Calculated properties

compound, space group, system, theory, remark, result
amorphous In-Ga-Zn oxide (In:Ga:Zn = 2:3:1), -, "O atom (neighbours Ga at 1.83 Å (which has 4 O), Ga at 1.92 Å (4 O), In at 2.36 Å (6 O), Zn at 2.42 Å (5 O)), defect-free, quenched sample 7, 1 eV broadening, energy scale calibrated to ZnO's measured peak", r2SCAN with a full core hole, such values missed their lab check; a learned potential made the glass, onset energy of the oxygen K-edge NEXAFS spectrum at the 0.25 Mb level 532.48 eV; centre of gravity of the oxygen K-edge X-ray absorption spectrum over 528–548 eV 538.12 eV; 1st peak energy in O K-XANES (of 3 peaks) 534.3 eV; energy of the 2nd of 3 peaks in the O K-edge XANES 536.6 eV; energy of the 3rd of 3 peaks in the O K-edge XAS spectrum 540.9 eV
"Ge(111), with one H on each top Ge atom", -, "etch step (*Ge)SiH3 → *GeH + SiH2(g) (SiH2 leaving), 1.25 nm² cell", r2SCAN+rVV10, "its k-points omit Γ, so the gap may be too wide", "highest occupied level of the slab relative to the vacuum level before reaction -4.67 eV; slab conduction band minimum (CBM) including surface states, relative to vacuum, before reaction -3.19 eV; highest occupied energy level of the slab relative to vacuum after the reaction step and removal of any gaseous product -4.69 eV; E_LUMO − E_vac of the slab (after the step, any gaseous product desorbed) -3.20 eV"
elementary step CH2OH* + * → HCHO* + H* on Ir(100), -, -, rev-vdW-DF2, not checked against measurements, energy of reaction with all species adsorbed separately -0.36 eV
otherwise H-covered Si(001)-2×1, -, "reaction F* + H* → HF(g) (recombinative desorption) at facing atoms of two dimer rows (Si-F and Si-H), 2.36 nm² cell", r2SCAN+rVV10, so low a frequency is only rough, lower bound on the imaginary barrier frequency ω‡ 101 cm⁻¹
"fully oxygen-covered TiN(111), with the O adatoms extending the N sublattice and a third of them carrying H", -, "surface Ti atom (bonded to 3 O and 3 N, and to C of the adsorbate; 0.9 Å below the adsorbate-free surface's top heavy atom) beside intact adsorbed CF2, surface coverage 1.08 nm⁻²", r2SCAN on r2SCAN+rVV10 geometries, "an idealized termination; at best metastable, as a reacted form is lower", "ground-state Bader charge of Ti 1.90 e; final-state partial charge on Ti from Bader analysis, including the charge of the core hole 1.52 e"
ferroelectric LiNbO3, -, "substitutional Mn on the Nb site (Mn_Nb), atoms exchanged with reservoirs of the pure elements", HSE06 hybrid DFT, a hybrid suits this metal reservoir poorly; not checked against measurements, ΔEf(q = -2) with the Fermi energy at the VBM 10.49 eV; ΔEf(q = -3) with the Fermi energy at the VBM 13.84 eV
interstitial H near the interface of HfO2/SiO2 on Si(110), -, "depth 3.4 Å in Si at interface 1 (top (110) Si face against SiO2), bonded to 2 Si in charge state +1 and to 1 Si in charge state -1", TASK, one site in one model; its depth differs with its charge; the same calculation in HSE06 missed its lab check, effective U for charge state 0 0.07 eV
amorphous In-Zn oxide (In:Zn = 5:1), -, "O atom (bonded to 3 In and 1 Zn; 2.69 Å from the defect) at interstitial H (charge -1; as H on metal; nearest metals In at 1.9 Å, In at 2.0 Å, Zn at 2.7 Å, In at 3.2 Å and In at 3.4 Å)", HSE06 on r2SCAN geometries, "such values missed their lab check; a learned potential made the glass; usually not the lowest form at this charge; the sign means little, as η is near 1", ¹⁷O quadrupolar coupling constant C_Q -1.91 MHz
one O atom on free-standing graphene with a divacancy whose 4 rim atoms each carry one H, -, -, rev-vdW-DF2 on r2SCAN+rVV10 geometries, "r2SCAN+rVV10 missed the one such barrier measured; partly strain, at r2SCAN+rVV10's lattice constant", "saddle-point energy for passage through the sheet relative to the isolated atom -2.03 eV; energy at the penetration saddle point, ½ O2 reference 1.03 eV; relative energy of the penetration transition state, pristine-sheet adatom reference 0.15 eV"
β-Si3N4(0001) with NH2 and NH coverages of 6.0 and 6.0 nm⁻², -, "band of the antisymmetric N-H stretch of hydrogen-bonded NH2 bonded to Si (one mode per cell) at the reacting site after the step Ru(chd)(CO)3 → Ru(chd)(CO)2* + CO (chd = 1,3-cyclohexadiene), 1.5 nm² surface cell", r2SCAN+rVV10, such values missed their lab check in r2SCAN+rVV10; the product may have lower forms, ω_harm 3642 cm⁻¹; harmonic frequency with H replaced by D 2688 cm⁻¹
TeZn, "F-43m, cubic", substitutional vanadium on the Zn site, r2SCAN+rVV10, -, "d_min(V–Te), q = +1 2.66 Å; V dopant offset from the lattice site at q = +1 0.09 Å; d_min(V–Te), q = 0 2.71 Å; V dopant offset from the lattice site at q = 0 0.12 Å; d_min(V–Te), q = -1 2.69 Å; V dopant offset from the lattice site at q = -1 0.10 Å"
gaseous MgCp(NHMe), -, name: (cyclopentadienyl)(methylamido)magnesium, binary-encounter-Bethe (BEB) theory on G0W0 levels//ωB97X-D3(BJ), not checked against measurements, position of the maximum in the electron ionisation cross-section 69 eV
"thermal ALD of Cu on Cu(111) from Cu(P(CH3)3)Cp, then O3, then H2", -, "doses: 10 Pa for 2 s then 100 Pa for 10 s then 100 Pa for 10 s, with 5 s purges", a mean-field microkinetic model on r2SCAN+rVV10//rev-vdW-DF2 (worse than guessing on published processes), "this model missed its lab check; the precursor already loosens a ligand as it lands; the model has no sink for the precursor's carbon, so any that stays limits growth; saturation is unsure, as dense layers rebuild the surface; self-limited growth", net Cu GPC at 200 °C 3.2 atoms/nm²; net Cu GPC at 300 °C 3.3 atoms/nm²; net Cu GPC at 400 °C 4.8 atoms/nm²
Al diffusion in bulk hcp Ru, -, -, r2SCAN meta-GGA, this method missed its lab check, activation energy for diffusion (including any defect formation energy) 4.75 eV
adsorbed Fe cluster of size n = 6 on Ag(111), -, before reaction with the surface, r2SCAN+rVV10, this method missed its lab check, energy of the heaped or upright form relative to the flat-lying form -0.52 eV
bare (100) surface of MgO, -, "etch step CF4(g) → CF3 (on 1 Mg and 1 O) + F (on 1 Mg), with the surface's Mg-O parted (CF4 breaking its C-F bond), cell area 1.41 nm²", r2SCAN+rVV10, -, "highest occupied level of the slab relative to the vacuum level before reaction -5.46 eV; slab conduction band minimum (CBM) including surface states, relative to vacuum, before reaction -1.39 eV; outward dipole moment of the cell at the TS relative to the unreacted surface -0.39 e Å"
gaseous Pt(CO)2(thf), -, name: dicarbonyl(tetrahydrofuran)platinum, binary-encounter-Bethe (BEB) theory on Hartree-Fock orbitals with an ωB97M-V threshold, not checked against measurements, peak electron-impact TICS 22.3 Å²; position of the maximum in the electron ionisation cross-section 84 eV
clean W(110) surface, -, "C atom (in C6H6N; bonded to H and 2 C, and to W of the surface; C-C 1.46 to 1.47 Å, C-surface W 2.18 Å; one of 3 alike) of the adsorbed product of the step aniline → NHPh* + H* (aniline dissociates at a bond to H), surface coverage 0.88 nm⁻²", r2SCAN ΔSCF on r2SCAN+rVV10 geometries, not checked against measurements; the product may have lower forms, "core-level C 1s binding-energy shift (relative to C bonded to H and 2 C in gaseous aniline, C-C 1.39 to 1.40 Å, after adding the adsorbate-free surface's work function) -1.02 eV; initial-state part of the C 1s shift (relative to C bonded to H and 2 C in gaseous aniline, C-C 1.39 to 1.40 Å, after adding the adsorbate-free surface's work function) 1.73 eV; final-state (screening) part of the C 1s shift (relative to C bonded to H and 2 C in gaseous aniline, C-C 1.39 to 1.40 Å, after adding the adsorbate-free surface's work function) -2.75 eV"
O vacancy near the interface of m-ZrO2(001) on a-SiO2, -, "3.5 Å into the monoclinic ZrO2 from interface 2, at a site bonded to 3 Zr, Fermi level at the VBM of monoclinic ZrO2, against O2 molecules", HSE06 hybrid DFT, one site in one model; not checked against measurements, "ΔEf, charge state 0 6.25 eV"
amorphous Ga-Zn oxide (Ga:Zn = 5:1), -, "O atom (neighbours Ga at 1.80 Å (which has 3 O), Ga at 1.93 Å (4 O), Ga at 1.99 Å (5 O); 2.01 Å from the defect) at an O vacancy holding one H (charge +1; as H on metal; the missing O was bonded to 3 Ga and 1 Zn; nearest metals Ga at 1.7 Å, Ga at 2.1 Å, Ga at 2.3 Å, Zn at 2.8 Å and Ga at 3.5 Å)", HSE06 ΔSCF on r2SCAN geometries, "not checked against measurements; a learned potential made the glass; without the cell's charged background, about 0.2 eV higher per unit of positive charge", XPS chemical shift ΔEb of the O 1s level relative to its mean in the defect-free film 0.73 eV
fluorinated (-111) facet of m-HfO2 (θ_F = 18.3 nm⁻²), -, "C atom (bonded to N and 2 C; one of 2 alike) of intact adsorbed benzotriazole, surface coverage 0.76 nm⁻²", r2SCAN ΔSCF on r2SCAN+rVV10 geometries, "not checked against measurements; the surface is metastable, as it has a lower form; a bond of the surface opens", "core-level C 1s binding-energy shift (relative to C bonded to N and 2 C in gaseous benzotriazole, a mean over 2 such atoms) 1.26 eV; initial-state part of the C 1s shift (relative to C bonded to N and 2 C in gaseous benzotriazole, a mean over 2 such atoms) 2.38 eV; final-state (screening) part of the C 1s shift (relative to C bonded to N and 2 C in gaseous benzotriazole, a mean over 2 such atoms) -1.12 eV"
HfSiO4, I41/amd, "Ti on Hf's site next to Y on Hf's site, charge 0, spin 1/2, about C1 symmetry, nucleus: Ti with 8 O at 1.96 to 2.57 Å, part of the defect, 2.18 Å from the atom with the most spin", HSE06 hybrid DFT, not checked against measurements, CQ(⁴⁷Ti) 29.7 MHz; quadrupolar asymmetry parameter ηQ 0.24
"In-Ga-Zn oxide (amorphous, 1:4:1 metal atomic ratio)", -, "O atom (bonded to 3 In; 3.48 Å from the defect) at an O vacancy holding one H (charge +1; as H on metal; the missing O was bonded to 3 Ga; nearest metals Ga at 1.7 Å, Ga at 1.9 Å, Ga at 2.4 Å, Ga at 3.6 Å and Ga at 3.8 Å)", r2SCAN meta-GGA, such values missed their lab check; a learned potential made the glass, ¹⁷O quadrupolar coupling constant C_Q 4.95 MHz; ηQ 0.42
cleavage reaction H2O2(a) → 2 OH(a) on the PF3-covered Rh(111) facet (3.0 PF3 per square nanometre), -, supercell area of 1.01 nm², RPBE//rev-vdW-DF2, the clean surface's value is doubtful, "transition-state destabilization relative to the clean surface, both energies referenced to the gas (positive = less stable) 0.18 eV"
missing oxygen atom near the interface of o-HfO2(100) on a-Al2O3, -, "interface 1, 0.8 Å deep in orthorhombic HfO2, 1 bonds to Al and 2 to Hf", TASK, one site in one model; shallow levels aren't counted; a charge that is stable in HSE06 wasn't tried in r2SCAN, thermodynamically stable charge state at EF = E_VBM of orthorhombic HfO2 2 e; lowest-energy charge state with the Fermi level at the conduction-band minimum of orthorhombic HfO2 -2 e
gaseous W(NH2)2Cl4, -, -, ωB97X-D3(BJ), -, molecular dipole moment 0.01 D
Si2Ti, "Fddd, orthorhombic", "isolated [001] nanowire with a diameter of 0.43 nm, made, a < b < c setting, 9 atoms per wire unit cell, composition Ti3Si6, T = 300 K, transport along the wire axis", RPBE on rescaled r2SCAN geometries, "not checked against measurements; partly reconstructed from the ideal cut; gapped, so only thermal carriers conduct and the value is very unsure", ballistic conductance Gb 0.322 G₀; specific ballistic conductance Gb/A 0.165 ×10¹⁵ S/m²; ballistic conductance per unit area relative to bulk 0.313; ratio of electrical conductivity to that of the bulk for a common constant relaxation time 0.0867; ratio of majority-spin to total ballistic conductance 67 %
(101) face of alpha-cristobalite SiO2 with 2.4 O-bound trimethylsilyl groups and 2.4 OH groups per square nanometre, -, "N atom (in a molecule with no bond to the surface; bonded to H and 2 C) of intact adsorbed imidazole, surface coverage 0.61 nm⁻²", HSE06 ΔSCF on r2SCAN+rVV10 geometries, not checked against measurements; one of several forms of this termination, core-level N 1s binding-energy shift (relative to N bonded to H and 2 C in gaseous imidazole) -0.75 eV
3C-SiC, F-43m, "C on Si's site next to N on C's site, 3C polytype, charge 0, C3v symmetry, local vibrational mode: the only one, mostly of atoms other than the defect's C and N, 2-fold degenerate, in a phonon gap", r2SCAN meta-GGA, -, fraction of the mode's kinetic energy on one C atom 1.57 Å from the defect C (larger fraction of 2 such atoms) 0.22; fraction of the mode's kinetic energy on a C atom 1.57 Å from the defect C (smaller fraction of 2 such atoms) 0.19; fractional contribution to the mode kinetic energy from one C neighbor 1.58 Å from the defect's C 0.15
isolated slab with 8 metal-atom layers built from bulk P21/c Hf0.5Zr0.5O2 in the (110) orientation, -, "1 × (2 N replacing 3 O) per 38 Å² on each of the two faces, Hf planes alternating with Zr planes", PBEsol on r2SCAN+rVV10 geometries, not checked against measurements, "specific surface energy (mean of both faces, relative to the crystal and free NH3 and H2O at 0 K) 3.3 J/m2; E_form referenced to monoclinic P21/c bulk and free molecular NH3 and H2O at 0 K 991.9 meV per cation; ΔE_bulk of the parent phase relative to the m-phase (P21/c) 0.1 meV per cation; energy to replace 3 O of the bare film with 2 N, using NH3 and producing H2O (negative if favored) 4.476 eV; size of the vacuum-level shift from one face to the other 0.29 eV"
cubic CaF2, -, Ag in an interstitial position (Ag_i), DD-RSH-CAM, the guest may have taken a host atom's site; this charge state isn't settled, "d_min(Ag–F), q = -1 2.66 Å"
alpha-Al2O3, R-3c, "Ca on Al's site next to La on Al's site, charge 0, spin 1/2, about C1 symmetry, nucleus: Ca with 6 O at 2.03 to 2.47 Å, part of the defect, 2.47 Å from the atom with the most spin", DD-PBE0 on HSE06 geometries, the isotropic part lacks core polarization, a_iso for calcium-43 4.65 MHz; anisotropic ⁴³Ca hyperfine constant b (A∥ = a + 2b) -0.20 MHz